When La5Ta2O12 in C2/m is calculated with r²SCAN, the modulus of rigidity is 56 GPa and the Young modulus is 148 GPa.